Calculated properties

Within r2SCAN meta-GGA, an In atom (bonded to 6 O; 3.18 Å from the defect) at an O vacancy (charge 0; the missing O was bonded to 3 In; nearest metals In at 2.3 Å, In at 2.3 Å, In at 2.4 Å, In at 2.8 Å and In at 3.2 Å) in amorphous In-Zn-O with In:Zn = 5:1 (remark: such values missed their lab check, which had only other elements; a learned potential made the glass) is found to have a ¹¹⁵In C_Q of 171 MHz and a η (EFG) of 0.84.

An In atom (bonded to 6 O; 3.62 Å from the defect) at interstitial H (charge +1; as a hydroxyl; nearest metals In at 2.7 Å, In at 2.7 Å, In at 2.7 Å, In at 3.2 Å and In at 3.2 Å) in a-In–Ga–Zn–O with cation ratio In:Ga:Zn = 10:1:1 was studied in LAK on r2SCAN geometries (remark: such values missed their lab check, which had only other elements; a learned potential made the glass; the structure isn't a minimum in HSE06), where its ¹¹⁵In C_Q equals -164 MHz.

Within r2SCAN meta-GGA, an In atom (bonded to 6 O; 2.94 Å from the defect) at an O vacancy with one H 2.7 Å away (charge -1; as H on metal; the missing O was bonded to 2 In and 1 Ga; the metals nearest to the vacant site are In at 1.5 Å, Ga at 1.7 Å, In at 2.9 Å, Zn at 3.2 Å and In at 3.3 Å) in a-In–Ga–Zn–O with cation ratio In:Ga:Zn = 3:1:1 (remark: such values missed their lab check, which had only other elements; a learned potential made the glass; metals trap two of the electrons, and in HSE06 such forms are almost never as stable as charge +1; includes a lasting rearrangement of the glass) is found to have a ¹¹⁵In C_Q of 178 MHz and a η (EFG) of 0.54.

An In atom (neighbours O at 2.11, 2.17, 2.23, 2.27 and 2.35 Å; H at 1.85 Å; nearest metal Ga at 3.06 Å; 1.85 Å from the defect) at interstitial H (charge -1; as H on metal; nearest metals In at 1.8 Å, In at 2.0 Å, Ga at 2.7 Å, Ga at 2.9 Å and Ga at 3.0 Å) in amorphous In-Ga oxide (In:Ga = 1:2) was studied in LAK on r2SCAN geometries (remark: such values missed their lab check, which had only other elements; a learned potential made the glass; usually not the lowest form at this charge), where its ¹¹⁵In C_Q equals 275 MHz and its η (EFG) equals 0.69.

Within r2SCAN meta-GGA, an In atom (bonded to 6 O; 3.17 Å from the defect) at interstitial H (charge +1; as a hydroxyl; nearest metals Ga at 2.4 Å, In at 2.5 Å, Zn at 2.6 Å, Zn at 2.7 Å and In at 3.2 Å) in a-In–Ga–Zn–O with cation ratio In:Ga:Zn = 2:1:3 (remark: such values missed their lab check, which had only other elements; a learned potential made the glass; includes a lasting rearrangement of the glass) is found to have a ¹¹⁵In C_Q of -202 MHz and a η (EFG) of 0.89.

Within r2SCAN meta-GGA, an In atom (bonded to 6 O at 2.15 to 2.23 Å) in amorphous In-Zn oxide (In:Zn = 2:1) (defect-free, quenched sample 5) (remark: such values missed their lab check, which had only other elements; a learned potential made the glass; the sign means little, as η is near 1) is found to have a ¹¹⁵In C_Q of -138 MHz and a η (EFG) of 0.92.

Within HSE06 on r2SCAN geometries, an In atom (bonded to 5 O; to 6 O without the defect; 2.35 Å from the defect) at an O vacancy holding one H (charge -1; as H on metal; the missing O was bonded to 2 In and 1 Ga; nearest metals Ga at 1.9 Å, In at 2.1 Å, In at 2.3 Å, In at 3.2 Å and Ga at 3.3 Å) in amorphous In-Ga oxide (In:Ga = 2:1) (remark: such values missed their lab check, which had only other elements; a learned potential made the glass; metals trap two of the electrons, and in HSE06 such forms are almost never as stable as charge +1) is found to have a ¹¹⁵In C_Q of 198 MHz.

An In atom (bonded to 5 O; 2.66 Å from the defect) at an O vacancy holding two H (charge +2; as one H on metal and a hydroxyl; the missing O was bonded to 3 In and 1 Ga; nearest metals In at 2.1 Å, Ga at 2.2 Å, In at 2.2 Å, In at 2.5 Å and In at 3.4 Å) in amorphous In-Ga-O with In:Ga = 3:1 was studied in r2SCAN meta-GGA (remark: such values missed their lab check, which had only other elements; a learned potential made the glass), where its ¹¹⁵In C_Q equals 288 MHz and its η (EFG) equals 0.78.

An In atom (bonded to 6 O at 2.15 to 2.26 Å) in a-In–Ga–Zn–O with cation ratio In:Ga:Zn = 5:1:3 (defect-free, melt-quenched sample 6) was studied in HSE06 on r2SCAN geometries (remark: such values missed their lab check, which had only other elements; a learned potential made the glass; the sign means little, as η is near 1), where its ¹¹⁵In C_Q equals -121 MHz.

An In atom (with a share of the trapped electrons; neighbours O at 2.11, 2.14, 2.26 and 2.46 Å; nearest metal In at 2.83 Å; 1.69 Å from the defect) at an O vacancy with one H 4.6 Å away (charge -1; as H on metal; the missing O was bonded to 3 In and 1 Zn; the metals nearest to the vacant site are In at 1.7 Å, In at 2.3 Å, In at 2.5 Å, In at 2.5 Å and Zn at 3.5 Å) in amorphous In-Zn-O with In:Zn = 1:1 was studied in LAK on r2SCAN geometries (remark: such values missed their lab check, which had only other elements; a learned potential made the glass; it may ionize in a larger cell; metals trap two of the electrons, and in HSE06 such forms are almost never as stable as charge +1), where its ¹¹⁵In C_Q equals -168 MHz and its η (EFG) equals 0.67.

An In atom (bonded to 5 O at 2.09 to 2.17 Å) in amorphous In-Ga-Zn oxide (In:Ga:Zn = 3:2:1) (defect-free, quenched sample 7) was studied in r2SCAN meta-GGA (remark: such values missed their lab check, which had only other elements; a learned potential made the glass), where its ¹¹⁵In C_Q equals 290 MHz and its η (EFG) equals 0.11.

Within HSE06 on r2SCAN geometries, an In atom (bonded to 5 O; to 6 O without the defect; 2.20 Å from the defect) at an O vacancy (charge +2; the missing O was bonded to 3 In; nearest metals In at 2.1 Å, In at 2.2 Å, In at 2.4 Å, In at 2.8 Å and In at 3.3 Å) in non-crystalline In2O3 (remark: such values missed their lab check, which had only other elements; a learned potential made the glass) is found to have a ¹¹⁵In C_Q of -91 MHz.

An In atom (bonded to 5 O; 3.41 Å from the defect) at an O vacancy with one H 3.5 Å away (charge -1; as H on metal; the missing O was bonded to 1 In, 1 Ga and 1 Zn; the metals nearest to the vacant site are Zn at 1.7 Å, In at 1.9 Å, In at 2.4 Å, Zn at 3.3 Å and In at 3.4 Å) in a-In–Ga–Zn–O with cation ratio In:Ga:Zn = 2:1:2 was studied in HSE06 on r2SCAN geometries (remark: such values missed their lab check, which had only other elements; a learned potential made the glass; it may ionize in a larger cell; metals trap two of the electrons, and in HSE06 such forms are almost never as stable as charge +1), where its ¹¹⁵In C_Q equals 192 MHz.

Within r2SCAN meta-GGA, an In atom (bonded to 5 O and 2 H; to 6 O without the defect; 2.10 Å from the defect) at an O vacancy holding two H (charge 0; as two H on metals; the missing O was bonded to 1 In and 2 Ga; nearest metals Ga at 1.8 Å, In at 2.2 Å, Ga at 2.4 Å, Ga at 3.4 Å and Ga at 3.8 Å) in a-In–Ga–Zn–O with cation ratio In:Ga:Zn = 2:3:1 (remark: such values missed their lab check, which had only other elements; a learned potential made the glass) is found to have a ¹¹⁵In C_Q of 175 MHz and a η (EFG) of 0.43.

An In atom (bonded to 5 O; 3.94 Å from the defect) at an O vacancy with one H 2.1 Å away (charge -1; as H on metal; the missing O was bonded to 2 In, 1 Ga and 1 Zn; the metals nearest to the vacant site are In at 1.3 Å, In at 2.1 Å, Ga at 2.3 Å, Zn at 2.7 Å and Ga at 3.4 Å) in amorphous InGaZnO4 quenched at 3 K/ps was studied in LAK on r2SCAN geometries (remark: such values missed their lab check, which had only other elements; a learned potential made the glass; metals trap two of the electrons, and in HSE06 such forms are almost never as stable as charge +1), where its ¹¹⁵In C_Q equals 165 MHz.

An In atom (bonded to 5 O at 2.02 to 2.21 Å) in amorphous In-Ga-O with In:Ga = 1:1 (defect-free, melt-quenched sample 7) was studied in HSE06 on r2SCAN geometries (remark: such values missed their lab check, which had only other elements; a learned potential made the glass; the sign means little, as η is near 1), where its ¹¹⁵In C_Q equals 384 MHz.

An In atom (bonded to 5 O at 2.06 to 2.30 Å) in amorphous In-Ga-Zn oxide (In:Ga:Zn = 4:1:1) (defect-free, quenched sample 6) was studied in r2SCAN meta-GGA (remark: such values missed their lab check, which had only other elements; a learned potential made the glass), where its ¹¹⁵In C_Q equals -291 MHz and its η (EFG) equals 0.23.

Within r2SCAN meta-GGA, an In atom (bonded to 5 O at 2.13 to 2.33 Å) in a-In–Ga–Zn–O with cation ratio In:Ga:Zn = 5:1:6 (defect-free, melt-quenched sample 5) (remark: such values missed their lab check, which had only other elements; a learned potential made the glass) is found to have a ¹¹⁵In C_Q of -124 MHz and a η (EFG) of 0.77.

An In atom (bonded to 6 O; to 5 O without the defect; 3.38 Å from the defect) at an O vacancy (charge 0; the missing O was bonded to 1 In and 3 Zn; nearest metals Zn at 1.3 Å, Zn at 1.5 Å, Zn at 2.1 Å, In at 2.6 Å and In at 3.4 Å) in amorphous In-Zn-O with In:Zn = 1:5 was studied in HSE06 on r2SCAN geometries (remark: such values missed their lab check, which had only other elements; a learned potential made the glass; includes a lasting rearrangement of the glass), where its ¹¹⁵In C_Q equals -116 MHz.